Computed values

orthorhombic Ti₂BiSb₃ (Fmm2, no. 42), (001) biaxial strain, ε_∥ = +1%, ε_⊥ = 0
functional: GGA-PBEsol
density of states within about 0.2 eV of the Fermi energy: 0.373 states/eV per atom
strain-induced change in total energy: 2.689 meV/atom
mean in-plane stress σ_∥ (positive = tensile): 2.101 GPa

hexagonal TiMoCo₆ (P6̄m2, no. 187), biaxial ε_∥ = -3%, (0001) plane
functional: GGA-PBEsol
density of states within about 0.2 eV of the Fermi energy: 0.882 states/eV per atom
strain-induced change in total energy: 39.83 meV/atom
mean in-plane stress σ_∥ (positive = tensile): -20.02 GPa

rhombohedral Sn₃Te₄ (R3̄m, no. 166), biaxial ε_∥ = +0.75%, (0001) plane
functional: r²SCAN+rVV10
density of states within about 0.2 eV of the Fermi energy: 0.205 states/eV per atom
strain-induced change in total energy: 0.940 meV/atom
mean in-plane stress σ_∥ (positive = tensile): 0.618 GPa

tetragonal SbPS (P4/nmm, no. 129), at the lattice parameters of SbPSe
functional: rVV10
density of states within about 0.2 eV of the Fermi energy: 0.315 states/eV per atom

beta-dichromium nitride
functional: GGA-PBEsol
density of states within about 0.2 eV of the Fermi energy: 1.013 states/eV per atom
polycrystalline shear modulus in the Voigt-Reuss-Hill approximation: 157.2 GPa
VRH-averaged elastic modulus E: 404.4 GPa
stiffness matrix element C11: 521.3 GPa
stiffness matrix element C12: 172.8 GPa
stiffness matrix element C13: 251.7 GPa
lab value: Young's modulus = 313.8 GPa (hexagonal)

tetragonal TaAg (P4/nmm, no. 129), at the lattice parameters of TaPd
functional: GGA-PBEsol
density of states within about 0.2 eV of the Fermi energy: 0.836 states/eV per atom
Fermi velocity averaged over the Fermi surface: 3.936 10⁵ m/s

tetragonal Ni₅GaP (P4/mmm, no. 123), biaxial ε_∥ = +0.8%, (100) plane
functional: DFT-LDA
density of states within about 0.2 eV of the Fermi energy: 0.174 states/eV per atom
strain-induced change in total energy: 1.439 meV/atom
mean in-plane stress σ_∥ (positive = tensile): 2.584 GPa

Nb2V3Fe (R-3m), +1.6% biaxial strain in the (0001) plane, other dimensions held
functional: r²SCAN
remark: doubtful: the average over energy may be far from the value at the Fermi level itself, and can even change the other way
density of states within about 0.2 eV of the Fermi energy: 0.847 states/eV per atom

Hf5Zn2Al (I4/mmm), on the lattice of Ti5Zn2Al
functional: HSE
density of states within about 0.2 eV of the Fermi energy: 0.578 states/eV per atom

orthorhombic niobium dioxide (NbO₂) (Fmm2, no. 42)
functional: HSE06+D3(BJ)
density of states within about 0.2 eV of the Fermi energy: 0.317 states/eV per atom
Fermi velocity averaged over the Fermi surface: 3.904 10⁵ m/s

tetragonal Y₃Ru₂Au (P4/mmm, no. 123)
functional: HSE
density of states within about 0.2 eV of the Fermi energy: 0.402 states/eV per atom

orthorhombic TaPtCu₂ (Pmmn, no. 59)
functional: OFR2
density of states within about 0.2 eV of the Fermi energy: 0.437 states/eV per atom

rhombohedral Hf₂AlN (R3̄m, no. 166), at the lattice parameters of Hf₂GaN
functional: mBEEF
density of states within about 0.2 eV of the Fermi energy: 0.319 states/eV per atom
Fermi velocity averaged over the Fermi surface: 5.731 10⁵ m/s

trigonal Co₂NiAg₃ (P3m1, no. 156), biaxial ε_∥ = +1%, (0001) plane
functional: GGA-PBEsol
density of states within about 0.2 eV of the Fermi energy: 1.030 states/eV per atom
spin polarization near the Fermi level: -69.17 %
maximum local spin moment: 1.790 μB
mean in-plane stress σ_∥ (positive = tensile): 3.020 GPa

orthorhombic Ba₂SnSb₂ (Immm, no. 71), at the lattice parameters of Ba₂SnBi₂
functional: r²SCAN
density of states within about 0.2 eV of the Fermi energy: 0.379 states/eV per atom

trigonal AgSnSb (P3m1, no. 156), biaxial ε_∥ = -0.5%, (0001) plane
functional: vdW-DF2
density of states within about 0.2 eV of the Fermi energy: 0.532 states/eV per atom
Fermi velocity averaged over the Fermi surface: 6.998 10⁵ m/s
strain-induced change in total energy: 0.215 meV/atom
mean in-plane stress σ_∥ (positive = tensile): -0.135 GPa

monoclinic MnFeCo₃PtNi₂ (P2/m, no. 10)
functional: PBEsol+SOC
density of states within about 0.2 eV of the Fermi energy: 1.129 states/eV per atom
maximum local spin moment: 2.927 μB
maximum absolute site-resolved orbital moment m_orb: 0.070 μB

rhombohedral titanium diselenide (TiSe₂) (R3̄m, no. 166)
functional: HSE06+D3(BJ)
density of states within about 0.2 eV of the Fermi energy: 0.097 states/eV per atom

monoclinic bismuth telluride (Bi₂Te₃) (C2/m, no. 12), at 1.5 GPa
functional: rev-vdW-DF2
density of states within about 0.2 eV of the Fermi energy: 0.079 states/eV per atom

cubic triiron aluminide (Fe₃Al) (Fm3̄m, no. 225), -2.4% uniaxial deformation along [111]
functional: DFT-LDA
density of states within about 0.2 eV of the Fermi energy: 1.224 states/eV per atom
Fermi velocity averaged over the Fermi surface: 1.530 10⁵ m/s
spin polarization near the Fermi level: 51.65 %
maximum local spin moment: 2.117 μB
lab value: unstrained Fe3Al (Fm-3m): ordered moment = 2.14 μB (for Fe, Fe I site)

orthorhombic TiTa₂NiSi₄ (Pmm2, no. 25), at 3 GPa
functional: HSE12s
density of states within about 0.2 eV of the Fermi energy: 0.465 states/eV per atom

cubic HfNbF₆ (Fm3̄m, no. 225), biaxial ε_∥ = -0.5%, (111) plane
functional: r²SCAN-L
density of states within about 0.2 eV of the Fermi energy: 1.389 states/eV per atom

tetragonal Ba₂HfNbSe₆ (P4/mmm, no. 123)
functional: SOGGA
density of states within about 0.2 eV of the Fermi energy: 0.320 states/eV per atom

ZrCo5Al2 (R-3m)
functional: GGA-PBEsol
remark: doubtful
density of states within about 0.2 eV of the Fermi energy: 0.985 states/eV per atom
spin polarization near the Fermi level: -44.63 %
maximum local spin moment: 1.689 μB

rhombohedral NbSnPtTe₆ (R3, no. 146), biaxial ε_∥ = +1%, (0001) plane
functional: r²SCAN+SOC
remark: doubtful
density of states within about 0.2 eV of the Fermi energy: 0.423 states/eV per atom

hexagonal TaNiGe (P6̄2m, no. 189)
functional: OFR2
density of states within about 0.2 eV of the Fermi energy: 0.732 states/eV per atom
ΔE (vs. Pnma phase): 83.39 meV/atom

α′-Ag3In (Pm-3m)
functional: HSE03
density of states within about 0.2 eV of the Fermi energy: 0.267 states/eV per atom
Fermi velocity averaged over the Fermi surface: 13.85 10⁵ m/s

cubic NbCo₂Ir (Fm3̄m, no. 225), at the lattice parameters of NbCo₂Al
functional: TM
density of states within about 0.2 eV of the Fermi energy: 1.565 states/eV per atom
Fermi velocity averaged over the Fermi surface: 2.428 10⁵ m/s
spin polarization near the Fermi level: -29.19 %
maximum local spin moment: 1.490 μB

rhombohedral YInSTe (R3̄m, no. 166)
functional: r²SCAN+rVV10
density of states within about 0.2 eV of the Fermi energy: 0.095 states/eV per atom

GaAlNBi (P3m1)
functional: PBEsol+D3
density of states within about 0.2 eV of the Fermi energy: 0.280 states/eV per atom

trigonal BaLaPd₂P₂ (P3̄m1, no. 164), biaxial ε_∥ = -2.4%, (0001) plane
functional: r²SCAN
density of states within about 0.2 eV of the Fermi energy: 0.249 states/eV per atom
strain-induced change in total energy: 18.50 meV/atom
mean in-plane stress σ_∥ (positive = tensile): -5.513 GPa

tetragonal MnPt₃Ni₄ (P4/mmm, no. 123), biaxial ε_∥ = +1%, (001) plane
functional: HSE
remark: not the ground state
density of states within about 0.2 eV of the Fermi energy: 0.384 states/eV per atom
spin polarization near the Fermi level: -44.43 %
maximum local spin moment: 3.914 μB